First-principles data

* trigonal Ga3Al5N7As (#156): PBEsol N(E) within ~0.4 eV of E_F 0.086 states/eV per atom
* trigonal WMo2NbSe8 (#156): LDA N(E) within ~0.4 eV of E_F 0.245 states/eV per atom
* NbN (Cmcm): r2SCAN N(E) within ~0.4 eV of E_F 0.303 states/eV per atom
* MnFe8Pd2Ni (Pmm2), +2.4% uniaxial strain along [001]: PBEsol (remark: doubtful) N(E) within ~0.4 eV of E_F 1.115 states/eV per atom, spin polarization ratio near the Fermi energy -22.69 %, largest single-site spin moment (m_max) 2.686 μB, strain-induced change in total energy 2.831 meV per atom, stress along the uniaxial loading direction (positive for tension) 3.253 GPa
* orthorhombic TaPt6Pb (#65), chemically ordered, P4/mmm: BEEF-vdW N(E) within ~0.4 eV of E_F 0.556 states/eV per atom
* Ba8Cu3Au3Zn2 (Fmm2), Fmm2 order with 25% unlike pairs: r²SCAN+SOC N(E) within ~0.4 eV of E_F 0.742 states/eV per atom
* Co5Pd2 (Immm), no spin: LDA N(E) within ~0.4 eV of E_F 2.178 states/eV per atom
* LaMn2Si2N (Cmmm), +0.5% uniaxial strain along [100]: OFR2 N(E) within ~0.4 eV of E_F 0.573 states/eV per atom, largest single-site spin moment (m_max) 2.248 μB
* trigonal Al3B5N5As3 (#156), at the lattice parameters of Al3B5N5P3: rev-vdW-DF2 N(E) within ~0.4 eV of E_F 0.316 states/eV per atom
* orthorhombic ZrPd6Ga (#38), biaxially strained by +0.5% in the (001) plane: HSE06 N(E) within ~0.4 eV of E_F 0.218 states/eV per atom
* WTiSn2Se8 (C2/m), +0.5% biaxial strain in the (001) plane: r2SCAN (remark: doubtful: the average over energy may be far from the value at the Fermi level itself, and can even change the other way) N(E) within ~0.4 eV of E_F 0.457 states/eV per atom
* tetragonal Cu9In2Ge (#123), biaxially strained by +2% in the (110) plane: LDA N(E) within ~0.4 eV of E_F 0.299 states/eV per atom, strain-induced change in total energy 7.570 meV per atom, half-trace of the in-plane stress tensor (compression negative) 4.591 GPa
* tetragonal ZrTiIr4Cu2 (#123), (100) in-plane biaxial strain of +2%, no out-of-plane cell relaxation: r2SCAN N(E) within ~0.4 eV of E_F 0.742 states/eV per atom, strain-induced change in total energy 18.08 meV per atom, half-trace of the in-plane stress tensor (compression negative) 9.788 GPa
* WV3O8 (Cmmm), -1% biaxial strain in the (001) plane: PBEsol N(E) within ~0.4 eV of E_F 0.495 states/eV per atom, spin polarization ratio near the Fermi energy 57.03 %, largest single-site spin moment (m_max) 1.442 μB, strain-induced change in total energy 2.802 meV per atom, half-trace of the in-plane stress tensor (compression negative) -4.168 GPa
* trigonal ZrNbCAs (#164), biaxially strained by +2.4% in the (10-10) plane: r2SCAN N(E) within ~0.4 eV of E_F 0.371 states/eV per atom, strain-induced change in total energy 18.65 meV per atom, half-trace of the in-plane stress tensor (compression negative) 7.605 GPa
* orthorhombic Co6HfTaTiSi6 (#42): TM N(E) within ~0.4 eV of E_F 0.526 states/eV per atom
* monoclinic Ca6SiGe5 (#5): GAM N(E) within ~0.4 eV of E_F 0.511 states/eV per atom
* trigonal Pd9InPb2 (#164): LDA N(E) within ~0.4 eV of E_F 0.683 states/eV per atom
* GeIn4STe6 (P-3m1), -3% biaxial strain in the (0001) plane: LDA N(E) within ~0.4 eV of E_F 0.358 states/eV per atom
* Ta6Pd7 (R-3m): PBEsol N(E) within ~0.4 eV of E_F 0.938 states/eV per atom, arithmetic mean of the Voigt and Reuss shear moduli 81.88 GPa, Young's modulus (Voigt–Reuss–Hill average) 219.6 GPa, elastic constant C11 380.0 GPa, elastic constant C12 167.7 GPa, elastic constant C13 143.8 GPa
* Ag12In3Bi (Im-3m), -1.2% uniaxial strain along [001]: MS1 (remark: doubtful: the k-mesh, or the interpolation on it, may be too coarse) N(E) within ~0.4 eV of E_F 0.298 states/eV per atom
* Ba2CoAuN2 (Pmmm), on the lattice of Ba2CoCuN2: PBEsol N(E) within ~0.4 eV of E_F 0.446 states/eV per atom, largest single-site spin moment (m_max) 0.523 μB
* monoclinic Ti3TaMn4 (#12): HISS N(E) within ~0.4 eV of E_F 0.872 states/eV per atom
* orthorhombic TaNb3Pt8 (#71): LAK N(E) within ~0.4 eV of E_F 0.385 states/eV per atom
* cubic CrAu3 (#221), parallel spin configuration: LDA N(E) within ~0.4 eV of E_F 0.523 states/eV per atom, spin polarization ratio near the Fermi energy 13.95 %, largest single-site spin moment (m_max) 3.602 μB
* monoclinic CuGaO2 (#6): PBEsol (remark: doubtful: the average over energy may be far from the value at the Fermi level itself, and can even change the other way) N(E) within ~0.4 eV of E_F 0.308 states/eV per atom
* tetragonal HfCo2Sn (#131), FM state: MVS N(E) within ~0.4 eV of E_F 0.510 states/eV per atom, spin polarization ratio near the Fermi energy -0.51 %, largest single-site spin moment (m_max) 1.205 μB
* HfZn3AlGa2 (C2/m), C2/m order with 33% unlike pairs: HSE06 N(E) within ~0.4 eV of E_F 0.219 states/eV per atom
* HfFeRhIn (F-43m): LAK N(E) within ~0.4 eV of E_F 0.335 states/eV per atom
* monoclinic CoCu11 (#12): HSE06 N(E) within ~0.4 eV of E_F 0.228 states/eV per atom, spin polarization ratio near the Fermi energy -4.97 %, largest single-site spin moment (m_max) 1.998 μB
* monoclinic Pd2AlSn (#14), ε_[001] = -2.4%, uniaxial: BLYP N(E) within ~0.4 eV of E_F 0.286 states/eV per atom
* orthorhombic Ni5In (#65), spin-restricted: r²SCAN-L N(E) within ~0.4 eV of E_F 1.595 states/eV per atom